DFT results

Cs2Ba2Cl3Br3 in Pmm2; r²SCAN; E_form -2.48 eV atom⁻¹
K2TaNbO6 in Fm-3m; MS2; E_form -2.67 eV atom⁻¹
Rb2TlScCl6 in Fm-3m, cubic; PET-OMAD-S (machine-learned potential); E_form -1.87 eV atom⁻¹
Hf2TiSiO8 in I-4m2; PBEsol; E_form -3.21 eV atom⁻¹
NbS2F in Amm2, orthorhombic; vdW-DF-cx; E_form -1.41 eV atom⁻¹
Fe2Pt3Ni3 in P4mm; PBEsol; E_form -0.12 eV atom⁻¹
InB3N4 in Imm2; LDA (remark: doubtful: it includes the strain energy of another functional's geometry); E_form -0.50 eV atom⁻¹
Al4P3As in Cm, monoclinic; SevenNet-0 (machine-learned potential); E_form -0.61 eV atom⁻¹